First-principles data

* Pd6S [R-3m]: GGA-PBEsol incompressibility 185 GPa